| Formula | Space group | Case | Method | Remark | Surface energy per unit area [J m⁻²] |
|---|---|---|---|---|---|
| B19 MoRh(001) | - | 19.1 Å thick film | SevenNet-l3i5 (machine-learned potential) | - | 1.9 |
| Mn3Fe4 | C2/m | (110) surface, 7.6 Å film | HISS | doubtful: it includes the strain energy of another functional's geometry | 2.2 |